First-principles data

DD-PBE0 run on V_O in amorphous Ga-Zn-O (Ga:Zn = 1:2 at. ratio), site-averaged, E_F at the CBM, relative to ½O₂ (remark: a learned potential made the glass; not checked against measurements) finished: E^f (q = +2) = 5.28 eV, E^f (q = 0) = 3.77 eV
transition-state theory on ωB97M-V//r2SCAN+rVV10 run on amorphous SiO2 with 4.1 OH per nm², tricarbonyl(trimethylenemethane)ruthenium adsorbed on a full inhibitor layer of (dimethylamino)trimethylsilane (bound by SiMe3(NMe2) + H* → SiC3H9* + C2H7N; 2.8 per nm²), 1.45 nm² cell (remark: not checked against measurements; one patch of a glass that a learned potential made; the slab has a lower form; with estimated vibrations) finished: base-10 logarithm of the rate constant for desorption of the intact molecule in s⁻¹ at 150 °C = 11.8, base-10 logarithm of the rate constant for desorption of the intact molecule in s⁻¹ at 250 °C = 12.9
LAK on r2SCAN geometries run on amorphous InGaZnO4 of low density (5.53 g/cm³), O atom (bonded to 4 In; 3.03 Å from the defect) at an O vacancy (charge 0; the missing O was bonded to 2 In and 1 Ga; nearest metals Ga at 1.8 Å, In at 1.8 Å, In at 2.7 Å, Ga at 2.9 Å and Zn at 3.3 Å) (remark: such values missed their lab check; a learned potential made the glass) finished: ¹⁷O NMR quadrupolar coupling parameter C_Q = -2.06 MHz
r²SCAN run on silicon in #227, ordered alloy formed by replacing 1 out of every 2 Si atoms with Ge, charge-neutral SiGe cell with F-43m symmetry, under [111] uniaxial tensile stress, remaining stresses zero finished: volumetric strain at a tensile strain of 15% = 12.3 %, volumetric strain at a tensile strain of 17.5% = 14.5 %, volumetric strain at a tensile strain of 20% = 16.5 %, volumetric strain at a tensile strain of 22.5% = 18.9 %
HSE06 on r2SCAN geometries run on a-Ga-Zn-O (cation ratio Ga:Zn = 1:1), O atom (bonded to 4 Zn; 3.46 Å from the defect) at an O vacancy (charge 0; the missing O was bonded to 1 Ga and 3 Zn; nearest metals Zn at 1.5 Å, Ga at 1.7 Å, Zn at 1.8 Å, Zn at 2.5 Å and Ga at 3.3 Å) (remark: such values missed their lab check; a learned potential made the glass) finished: ¹⁷O NMR quadrupolar coupling parameter C_Q = 1.67 MHz
r²SCAN run on GaAl₇N₈ in #8, nickel substitutional on gallium, alloy with ordered site occupancies finished: number of unpaired electrons in the +2 charge state = 1, number of unpaired electrons in the +1 charge state = 2, number of unpaired electrons in the 0 charge state = 3, number of unpaired electrons in the -1 charge state = 2, number of unpaired electrons in the -2 charge state = 1, Ni site-projected magnetic moment inside the PAW augmentation sphere, defect charge +2 = 0.71 Bohr magnetons
r2SCAN+rVV10//rev-vdW-DF2 run on reaction Mo((CH3)3CN)2Cl2(g) + 1/3 O3(g) → Mo(s) + 2 CH3C(CH3)NH(g) + 1/2 C2H4(g) + CO(g) + 2 HCl(g) (remark: this method missed its lab check, putting depositions too far uphill) finished: E_elec(products) − E_elec(reactants) = 2.12 eV, ΔG at 200 °C with each gas at 1 bar = -1.37 eV, ΔG at 300 °C with each gas at 1 bar = -2.02 eV, ΔG at 400 °C with each gas at 1 bar = -2.66 eV
r²SCAN run on RuAl (CsCl prototype) with Al replaced by Ni at the Σ5 [001](310) STGB, GB solute coverage = 1.18 atoms nm⁻² (remark: not checked against measurements) finished: ΔE_seg, most stable site, referenced to the like site in bulk RuAl (negative for binding) = -0.54 eV